According to PBEsol+DMFT at 600 K, FeCa2TeCl4 (space group P-3m1) (double counting: following, kelvin: 600) has a magnetic-ion contribution to the states at the poorer edge of that gap of 0.0 %.